First-principles data

At the r²SCAN level, Ni2Co2Fe (R-3m, rhombohedral) shows a volume of 10.8 Å³ per atom.